With HSE06, we obtain for a freestanding sheet of Pt1 S4 Sn1 (+2% in-plane biaxial strain) a calculated band gap of 2.3 eV.

With GW (G₀W₀@LDA), we obtain for Ga2AlAs3 (P3m1) a calculated band gap of 1.4 eV.

With HSE03, we obtain for O6 Se2 Ti1 (#14) a calculated band gap of 3.7 eV.

With GW (G₀W₀@PBE), we obtain for Cl1 Na1 a calculated band gap of 8.1 eV. Experimentally, it has a band gap of 8.8 eV (cubic).

Calculations on Hf1 Nb1 O4 (#7) with HSEsol yield a calculated band gap of 0.0 eV.

With GW (G₀W₀@PBE), we obtain for Br2 Li4 Sr1 Te2 (#123) a calculated band gap of 3.9 eV.

Calculations on CuAuBrI (Pmm2) with PBE+U yield a calculated band gap of 0.3 eV.

Calculations on O6 Pb2 Sn1 Ti1 (#25) with AM05 yield a calculated band gap of 1.9 eV.